DFT results

Calculations on HgLiCsTe2 (I-4m2) with HSE06 hybrid DFT yield a density of 5.753 g/cm³, a mean distance to the nearest neighbour of 3.099 Å, a lattice constant a of 4.657 Å, a lattice constant c of 15.86 Å and a mean distance from the Te site to its 4 nearest neighbours of 2.873 Å.
Calculations on Au2RbCs3Sb2 (Pm) with GGA-PBEsol (remark: doubtful) yield a static dielectric constant of 13.1.
With GGA-PBEsol, we obtain for Zn2Y6Ga3Si (I4mm) (on the lattice of Mg2Y6Ga3Si) (remark: without LO-TO splitting) a highest zone-center phonon of 224 cm-1.
Calculations on CaSr2S3 (P-3m1) with r2SCAN meta-GGA yield a lowest optical phonon at the zone centre (negative if imaginary) of 92.33 cm⁻¹, a mean lattice thermal conductivity at 300 K of 7.568 W/(m K), a lattice thermal conductivity across the c axis at 300 K of 8.001 W/(m K), a lattice thermal conductivity along the c axis at 300 K of 6.704 W/(m K) and a mean lattice thermal conductivity at 300 K with a single isotope of each element of 7.670 W/(m K).
Calculations on TlRbI2 (R3m) with r2SCAN meta-GGA yield an electron effective mass of 0.39 m_e.
Calculations on L21 MnCo2Sb (under an applied pressure of 6 GPa) with r2SCAN+SOC yield a density of states within about 0.2 eV of the Fermi level of 0.184 states/eV per atom, a largest spin moment on one atom of 3.611 μB and a largest orbital moment on one atom, in size of 0.038 μB.
With HSE06 hybrid DFT, we obtain for AlGaIn2Sb4 (P-4m2) a calculated smallest direct gap of 0.759 eV.
Calculations on Ru4CrTa3 (Im-3m) with r2SCAN meta-GGA yield a density of states within about 0.2 eV of the Fermi level of 0.590 states/eV per atom, a spin polarisation near the Fermi level of 61.54 % and a largest spin moment on one atom of 3.370 μB.
Calculations on NbTaTi2C4 (Pmmm) with HSE06 hybrid DFT yield a volume of 10.5 Å³/atom.
With GGA-PBEsol, we obtain for Y2ScInN4 (P4/mmm) (+1.5% biaxial strain in the (001) plane) an energy relative to the unstrained cell of 6.488 meV/atom and a mean in-plane stress, positive in tension of 5.074 GPa.
With vdW-DF2, we obtain for L12 GaFe3 (+1% equibiaxial strain in (001)) (remark: without LO-TO splitting) a highest zone-center phonon of 260 cm-1.
With r2SCAN meta-GGA, we obtain for AlNb4SiN2 (P-6m2) a resistivity from phonons at 300 K (in the basal plane) of 61.90 μΩ cm, a resistivity from phonons at 300 K (along c) of 388.2 μΩ cm, an electron-phonon coupling constant λ of 0.757 and an electrons' mean free path at 300 K of 2.669 nm.